## sublimation Ga2(C7H17N2)2Cl2H2(s) → Ga2(C7H17N2)2Cl2H2(g) (C7H17N2 has SMILES CN(C)CC(C)(C)C[NH-]), molecular crystal in the P21/c structure, primitive cell of 2 formula units
PBE0-D4//rev-vdW-DF2 results
remark: the same calculation in rev-vdW-DF2 missed its lab check on differences between like compounds
static-lattice sublimation energy: 135.7 kJ mol⁻¹
molar enthalpy of sublimation at T = 298 K, taken as the electronic sublimation energy minus 2RT: 130.7 kJ mol⁻¹
D4 contribution to ΔE_sub (static): 137.8 kJ mol⁻¹

## solid Mg(C6H13N)(C5H5)2 (C6H13N has SMILES NC1CCCCC1), molecular crystal, space group P21/c, 8 formula units per primitive cell
r2SCAN-D4//rev-vdW-DF2 results
remark: the same calculation in rev-vdW-DF2 missed its lab check on differences between like compounds; the molecule's bonding changes as it leaves the crystal
static-lattice sublimation energy: 126.4 kJ mol⁻¹
molar enthalpy of sublimation at T = 298 K, taken as the electronic sublimation energy minus 2RT: 121.5 kJ mol⁻¹
D4 contribution to ΔE_sub (static): 67.3 kJ mol⁻¹

## the sublimation AlCl3(s) → AlCl3(g), layered structure, space group C2/m, 2 formula units per primitive cell
r2SCAN+rVV10//rev-vdW-DF2 results
remark: the same calculation in rev-vdW-DF2 missed its lab check on differences between like compounds
static-lattice sublimation energy: 136.5 kJ mol⁻¹
Δ_subH at 298 K: 132.2 kJ mol⁻¹

## solid Ge3NH9 (SMILES [GeH3][N]([GeH3])[GeH3]), hypothetical molecular crystal built by substitution into the Si analogue's structure, P-1, 2 f.u. per primitive cell
PBE0-D4//rev-vdW-DF2 results
remark: the same calculation in rev-vdW-DF2 missed its lab check on differences between like compounds
static-lattice sublimation energy: 64.1 kJ mol⁻¹
Δ_subH at 298 K: 58.7 kJ mol⁻¹
D4 contribution to ΔE_sub (static): 66.0 kJ mol⁻¹

## solid phase of Yb(C5H5)3, molecular P212121 phase with a 4-formula-unit primitive cell
rev-vdW-DF2 results
remark: this method missed its lab check on differences between like compounds; this functional's sublimation energies depend on the pseudopotentials
static-lattice sublimation energy: 121.1 kJ mol⁻¹
Δ_subH at 298 K: 115.5 kJ mol⁻¹
static sublimation energy without molecular relaxation: 124.7 kJ mol⁻¹
intramolecular energy change on going from the crystal conformation to the relaxed gas-phase conformation: -3.5 kJ mol⁻¹

## sublimation 1/2 Ru2(C5H4Me)2(CO)4(s) → RuC8H7O2(g), molecular crystal in the P21/c structure, primitive cell of 2 formula units
r2SCAN-D4//rev-vdW-DF2 results
remark: the same calculation in rev-vdW-DF2 missed its lab check on differences between like compounds
static-lattice sublimation energy: 183.5 kJ mol⁻¹
molar enthalpy of sublimation at T = 298 K, taken as the electronic sublimation energy minus 2RT: 178.5 kJ mol⁻¹

## solid Ru(C5H3BrI)(C5H5) (C5H3BrI has SMILES Brc1c[cH-]cc1I), molecular crystal, space group P212121, 4 formula units per primitive cell, hypothetical packing copied from the Fe analogue
r2SCAN-D4//rev-vdW-DF2 results
remark: the same calculation in rev-vdW-DF2 missed its lab check on differences between like compounds
static-lattice sublimation energy: 91.4 kJ mol⁻¹
Δ_subH at 298 K: 86.6 kJ mol⁻¹
D4 contribution to ΔE_sub (static): 57.2 kJ mol⁻¹

## the sublimation 2 SnCl2(s) → Sn2Cl4(g), chain structure, space group Pnma, 4 formula units per primitive cell
r2SCAN-D4//rev-vdW-DF2 results
remark: the same calculation in rev-vdW-DF2 missed its lab check on differences between like compounds
static-lattice sublimation energy: 137.3 kJ mol⁻¹
Δ_subH at 298 K: 132.9 kJ mol⁻¹

## solid Ga(C6H15Sb)(tBu)3 (C6H15Sb has SMILES C[CH2][Sb]([CH2]C)[CH2]C), molecular crystal in the P21/c structure, primitive cell of 4 formula units
rev-vdW-DF2 results
remark: this method missed its lab check on differences between like compounds; this functional's sublimation energies depend on the pseudopotentials
static-lattice sublimation energy: 128.1 kJ mol⁻¹
molar enthalpy of sublimation at T = 298 K, taken as the electronic sublimation energy minus 2RT: 123.2 kJ mol⁻¹
static sublimation energy without molecular relaxation: 130.1 kJ mol⁻¹
intramolecular energy change on going from the crystal conformation to the relaxed gas-phase conformation: -2.0 kJ mol⁻¹

## solid Fe(C7H16N3)2(tmeda) (C7H16N3 has SMILES CC(C)[N-]N=NC(C)(C)C), molecular crystal in the C2/c structure, primitive cell of 2 formula units
PBE0-D4//rev-vdW-DF2 results
remark: the same calculation in rev-vdW-DF2 missed its lab check on differences between like compounds
static-lattice sublimation energy: 117.2 kJ mol⁻¹
molar enthalpy of sublimation at T = 298 K, taken as the electronic sublimation energy minus 2RT: 112.2 kJ mol⁻¹
D4 contribution to ΔE_sub (static): 135.9 kJ mol⁻¹

## solid Zr(C14H25N2)2(NEt2)2 (C14H25N2 has SMILES CC(=NC1CCCCC1)[N-]C1CCCCC1), molecular crystal, space group P21/c, 4 formula units per primitive cell
r2SCAN+rVV10//rev-vdW-DF2 results
remark: the same calculation in rev-vdW-DF2 missed its lab check on differences between like compounds
static-lattice sublimation energy: 192.6 kJ mol⁻¹
molar enthalpy of sublimation at T = 298 K, taken as the electronic sublimation energy minus 2RT: 187.7 kJ mol⁻¹

## sublimation In2(CH2SiMe3)4(OSiMe3)2(s) → In2(CH2SiMe3)4(OSiMe3)2(g) (CH2SiMe3 has SMILES C[Si](C)(C)[CH2-]), molecular crystal in the P-1 structure, primitive cell of 2 formula units
PBE0-D4//rev-vdW-DF2 results
remark: the same calculation in rev-vdW-DF2 missed its lab check on differences between like compounds
static-lattice sublimation energy: 140.9 kJ mol⁻¹
molar enthalpy of sublimation at T = 298 K, taken as the electronic sublimation energy minus 2RT: 135.9 kJ mol⁻¹
D4 contribution to ΔE_sub (static): 169.0 kJ mol⁻¹